First-principles data

otherwise hydrogen-terminated Ge(110) surface, band of the symmetric C-H stretch of CH3 bonded to Si (one mode per cell) at the reacting site after the step SiH3CH3(g) → SiH2CH3* + H* (at two bonded surface atoms (bare Ge and bare Ge)), 1.4 nm² cell by r2SCAN+rVV10 (remark: not checked against measurements; this method's intensities are noisy on Si and Ge, and weak ones by twofold or more; the product may have lower forms) -> infrared intensity per cell for polarization perpendicular to the surface 1.7 km/mol
InGaZnO₄ (amorphous, low density, 5.53 g/cm³), In atom (with a share of the trapped electrons; neighbours O at 2.09, 2.23, 2.31 and 2.42 Å; nearest metal Zn at 2.79 Å; 1.69 Å from the defect) at an O vacancy holding one H (charge -1; as H on metal; the missing O was bonded to 2 In and 1 Zn; nearest metals Zn at 1.7 Å, In at 1.7 Å, In at 2.3 Å, Zn at 3.2 Å and In at 3.3 Å) by r²SCAN (remark: such values missed their lab check, which had only other elements; a learned potential made the glass; metals trap two of the electrons, and in HSE06 such forms are almost never as stable as charge +1) -> ¹¹⁵In nuclear quadrupole coupling constant (C_Q) -235 MHz, quadrupole asymmetry parameter η 0.58
gaseous B(CF3)Cl2 by PBE0-D3(BJ) -> central-atom-to-ligand B-C distance 1.617 Å, central-atom-to-ligand B-Cl distance 1.723 Å, IAO atomic charge at the B centre 0.16 e, Bader charge of the central B atom 2.04 e
non-crystalline In-Zn oxide of metal composition In:Zn = 1:3, O atom (bonded to 1 In and 4 Zn; 3.61 Å from the defect) at an O vacancy (charge 0; the missing O was bonded to 1 In and 3 Zn; nearest metals Zn at 1.8 Å, Zn at 1.8 Å, Zn at 1.8 Å, In at 2.2 Å and Zn at 3.1 Å) by LAK on r2SCAN geometries (remark: such values missed their lab check; a learned potential made the glass; includes a lasting rearrangement of the glass) -> oxygen-17 quadrupolar coupling C_Q 2.37 MHz